Simulation summary

HSE06 hybrid DFT predicts that HfSi3CGe3 in Pmm2 has a volume of 19.6 Å³ per atom.
r2SCAN meta-GGA predicts that Cd3ZnHgSe4Te in Cm has a hole mass (harmonic mean over directions) of 0.175 m_e, a highest zone-centre vibration of the computed cell of 205.9 cm⁻¹ and an energy of mixing from Cd3Hg2Se4Te and Cd3Zn2Se4Te in the Cm structure of 4.779 meV/atom.
PBEsol+DMFT predicts that Li2Nb2Se3S in P3m1 has a largest lasting moment of a d shell in the paramagnet of 0.058 μB and a largest instantaneous moment of a d shell of 1.684 μB.
HSE06 hybrid DFT gives Ba2ScO3 in Immm (ε_[001] = +0.75%, uniaxial) a volume of 18.4 Å³ per atom.
r2SCAN meta-GGA gives In3GaP2Sb2 in R3m (remark: without LO-TO splitting) a highest zone-center phonon frequency of 341 cm⁻¹.
r2SCAN+SOC gives Ru2Ni in I4/mmm a density of states within about 0.2 eV of the Fermi level of 1.180 states/eV per atom and a mean Fermi velocity of 3.803 10⁵ m/s.
WC predicts that TaNbGe in Fmmm (-1% uniaxial strain along [001]) has a calculated band gap of 0.00 eV.
HSE06 hybrid DFT gives Ag2ZnSnS4 in Pc (remark: doubtful: it includes the strain energy of another functional's geometry) a formation energy of -0.51 eV per atom.
r2SCAN+SOC predicts that HfTiN2 in Pmma has a calculated band gap of 0.00 eV.
r2SCAN meta-GGA predicts that CdZn4Se2Te3 in R3m (ε_[1-100] = +2%, uniaxial) has a lowest optical phonon at the zone centre (negative if imaginary) of 25.89 cm⁻¹.
PBEsol+D3 gives K2CdGeSe4 in I-42m a calculated band gap of 1.77 eV.
r2SCAN meta-GGA predicts that In2AlGaPAs3 in Cm has a lowest optical phonon at the zone centre (negative if imaginary) of 71.98 cm⁻¹.
r2SCAN meta-GGA predicts that LaRh2Cu4 in I4/mmm has a resistivity from phonons at 300 K (in the basal plane) of 48.79 μΩ cm, a resistivity from phonons at 300 K (along c) of 34.50 μΩ cm, an electron-phonon coupling constant λ of 0.545 and an electrons' mean free path at 300 K of 2.918 nm.
MACE-MPA-0 (machine-learned potential) gives MgCdZn3Se5 in Imm2 a shear modulus (Hill average) of 20.14 GPa, a Young's modulus (Hill average) of 53.25 GPa, a Poisson's ratio (Hill average) of 0.322, a longitudinal speed of sound in a polycrystal of 4.032 km/s, a transverse speed of sound in a polycrystal of 2.067 km/s and an elastic Debye temperature of 233.8 K.
r2SCAN meta-GGA predicts that MgNiCuZn in F-43m (pressurized to 10 GPa) has a density of states within about 0.2 eV of the Fermi level of 0.378 states/eV per atom and a mean Fermi velocity of 8.415 10⁵ m/s.
DFT-LDA predicts that SrCaO2 in I41/amd (remark: doubtful: it includes the strain energy of another functional's geometry) has a formation energy of -3.22 eV per atom.
GFN1-xTB (tight binding) gives Mo3SSe4Te in Cm (-1.2% biaxial strain in the (100) plane) (remark: doubtful: it relaxed to a cell whose proportions differ from the given one's by over 8%) a calculated band gap of 0.88 eV.
HSE06 hybrid DFT predicts that In2Al3As5 in I-4m2 (pressurized to 3 GPa) has a calculated band gap of 1.94 eV.
HSEsol gives Ga7AlN5As3 in P3m1 (-1.5% biaxial strain in the (0001) plane) a volume of 14.4 Å³ per atom.
DFT (PBEsol) predicts that Li4BaSb2 in R-3m has an elastic Debye temperature of 279.1 K.
EAM (force field) gives Ti4NiPd in Cmmm a lowest optical phonon at the zone centre (negative if imaginary) of 43.90 cm⁻¹.
DFT-LDA predicts that RuCuAl6 in Fm-3m has a bulk modulus of 135 GPa.
HISS predicts that La3CuSnSe7 in P63 (ε_biax = +2.4% in the (0001) plane) has a calculated smallest direct gap of 2.818 eV.
PET-MAD-S 1.6 (machine-learned potential) gives ZnIn4As4Se in R3m a lowest optical phonon at the zone centre (negative if imaginary) of 29.70 cm⁻¹, a mean lattice thermal conductivity at 300 K of 9.612 W/(m K), a lattice thermal conductivity across the c axis at 300 K of 9.994 W/(m K) and a mean lattice thermal conductivity at 300 K with a single isotope of each element of 9.658 W/(m K).
MACE-MPA-0 (machine-learned potential) gives CrB-type YGe in Cmcm a volume of 23.0 Å³ per atom.
PET-OMAD-S (machine-learned potential) predicts that Pt5Ga in Cmmm has a shear modulus (Hill average) of 56.90 GPa, a Young's modulus (Hill average) of 158.2 GPa, a Poisson's ratio (Hill average) of 0.391, a longitudinal speed of sound in a polycrystal of 4.027 km/s, a transverse speed of sound in a polycrystal of 1.706 km/s and an elastic Debye temperature of 233.9 K.
DFT (PBEsol) predicts that KNaMg2As2 in P4mm has a mean electron effective mass of 0.12 electron masses.
HSEsol predicts that Ca3AgGa2 in P4/mmm has a volume of 24.2 Å³ per atom.
DFT (PBEsol) gives Na2ScGaS4 in I-4 (remark: without LO-TO splitting) a highest zone-center phonon frequency of 362 cm⁻¹.
SevenNet-0 (machine-learned potential) predicts that CsRbO2Cl in Cm has a volume of 31.1 Å³ per atom.
DFT (PBEsol) predicts that AlZnSn in P63mc has a resistivity times mean free path, ρλ (along c) of 11.92 10⁻¹⁶ Ω m².
r2SCAN meta-GGA predicts that NaCeOsH6 in F-43m (pressurized to 8 GPa) has a largest spin moment on one atom of 0.927 μB.